clean Co(0001), MoO2Cl2 adsorbed on a full inhibitor layer of acetylacetone (enol) (bound by Hacac → C5H7O2* + ½ H2; 2.7 per nm²), less one molecule per cell,, surface cell area 1.47 nm² by r²SCAN+rVV10 -> d_min(Mo_molecule–Co_surface) 2.37 Å, z-position of the precursor Mo relative to the top heavy atom of the undisturbed layer -1.0 Å, Bader charge of the adsorbate -1.37 e